Simulation summary

Q: What does BSE on r²SCAN give for Cu2BeSnS4 (I-4)?
A: The linear dichroism in Be K-edge XAS is 4.37 Mb and the energy of the first Be K-edge peak below the conduction band minimum (BSE) is -1.4 eV.

Task: estimate the BSE on r²SCAN result for BeAl2S4 (I-42m).
Answer: linear dichroism in Be K-edge XAS 11.18 Mb and energy of the first Be K-edge peak below the conduction band minimum (BSE) 0.1 eV

Task: estimate the BSE on r²SCAN result for CuBe2GaSe4 (I-4).
Answer: linear dichroism in Be K-edge XAS 9.00 Mb and energy of the first Be K-edge peak below the conduction band minimum (BSE) -1.1 eV